Computed values

Within DFT-PBEsol, ZnAlSbTe [R3m, no. 160] is found to have an incompressibility of 51 GPa. Within DFT-r2SCAN, Sc₂Zr₃C₄ [C2/m, no. 12] is found to have an incompressibility of 158 GPa.